{"formula": "a-SiO₂ surface with an areal OH density of 4.1 × 10¹⁴ cm⁻²", "case": "reaction O-H* + AlMe3 → O-AlMe2* + CH4 (first ligand exchange), 1.45 nm² cell", "xc": "HSE06-D3(BJ)//r²SCAN+rVV10 with a ωB97M-V cluster correction", "remark": "r2SCAN+rVV10 missed its lab check on barriers; one patch of a glass that a learned potential made", "activation barrier (from the adsorbed state) [eV]": 0.31, "transition-state energy (relative to the separated reactants) [eV]": -0.80, "reverse barrier (from the adsorbed products) [eV]": 1.78}
{"formula": "Si₀.₅Ge₀.₅(100) 2×1 with a single H bonded to each dimer atom", "case": "etch step (*Ge)(*GeH)(*Si)SiH + HF(g) → (*Ge)(*GeH)(*Si)SiF + H2(g) (HF replacing H), at a site where one Si atom starts bonded to H at 1.49, Si at 2.36, Ge at 2.40, Ge at 2.45 Å, 1.22 nm² cell", "xc": "RPBE//r²SCAN+rVV10", "remark": "r2SCAN+rVV10 missed its lab check on barriers; one random arrangement of the alloy", "activation barrier (from the adsorbed state) [eV]": 1.30, "transition-state energy (relative to the separated reactants) [eV]": 1.34, "reverse barrier (from the adsorbed products) [eV]": 2.19, "overall barrier (largest rise from any state to a later one, desorption included) [eV]": 1.34}
{"formula": "bare HfO₂(1̄11) in the monoclinic phase", "case": "reaction Hf(NEtMe)4 → Hf(NEtMe)3* + NEtMe* (dissociative adsorption), 1.31 nm² cell", "xc": "ωB97M-V//r²SCAN+rVV10", "remark": "r2SCAN+rVV10 missed its lab check on barriers; a higher saddle may lie on the way; a lower path may exist; a more strongly bound state lies off this path; crowded by its periodic images; the saddle covers only a later part of the step", "activation barrier (from the adsorbed state) [eV]": 0.74, "overall barrier (largest rise from any state to a later one) [eV]": 0.74}
{"formula": "(2×1) Si(100) with Br on every dimer atom, one each", "case": "etch step (*Si)2(*SiBr)SiBr + Br2(g) → (*Si)(*SiBr)SiBr2 + *SiBr (Br2 breaking the Si-Si back bond), 1.18 nm² cell", "xc": "RPBE//r²SCAN+rVV10", "remark": "r2SCAN+rVV10 missed its lab check on barriers; a lower path may exist", "activation barrier (from the adsorbed state) [eV]": 3.06, "transition-state energy (relative to the separated reactants) [eV]": 3.20, "reverse barrier [eV]": 1.55, "overall barrier (largest rise from any state to a later one) [eV]": 3.20}
{"formula": "β-Si3N4(0001) with 6.0 OH and 6.0 NH per nm²", "case": "reaction N-H* + HfCl4 → N-HfCl3* + HCl, 1.50 nm² cell", "xc": "HSE06-D3(BJ)//r²SCAN+rVV10", "remark": "r2SCAN+rVV10 missed its lab check on barriers; a higher saddle may lie on the way; a lower path may exist; includes a surface proton's move; other bonds change too; the slab has a lower form", "activation barrier (from the adsorbed state) [eV]": 2.68}
{"formula": "amorphous Al₂O₃ film surface with an areal OH density of 7.2/nm²", "case": "reaction SiH3Me → SiH2Me* + H* (SiH3Me = methylsilane), 1.11 nm² cell", "xc": "rev-vdW-DF2//r²SCAN+rVV10", "remark": "r2SCAN+rVV10 missed its lab check on barriers; includes a surface proton's move; one patch of a glass that a learned potential made; the slab has a lower form", "activation barrier (from the adsorbed state) [eV]": 0.99}